Computed values

TiPdCuIn (F-43m), (110) surface, 11.1 Å film; DFT (PBEsol); density of states within about 0.2 eV of the Fermi energy 0.788 states/eV per atom
Sn2S3Te (C2/m, no. 12), 2D form, 2 layers; HSE03; theoretical bandgap 1.09 eV
CdZn4SeTe4 (Imm2, no. 44), (100) surface plane, 6.4 Å film; DFT (PBEsol); theoretical bandgap 1.58 eV
zirconium monogermanide (Cmcm, no. 63), (010) surface plane, 10.1 Å film; r²SCAN+SOC; density of states within about 0.2 eV of the Fermi energy 0.601 states/eV per atom